First-principles data

Formula	Symmetry	Functional	Result
Hf4NiAuP2	Pm, no. 6	r2SCAN	states at Fermi level with spin-orbit coupling 0.54 per eV per atom
ScPtGaAl	Amm2	r2SCAN	states at Fermi level with spin-orbit coupling 0.37 per eV per atom
Rh7Ir3	C2/m, no. 12	r2SCAN	states at Fermi level with spin-orbit coupling 1.13 per eV per atom; cohesive energy with spin-orbit coupling 5.62 eV/atom
ScCuSn	P-62m, no. 189	r2SCAN	states at Fermi level with spin-orbit coupling 0.18 per eV per atom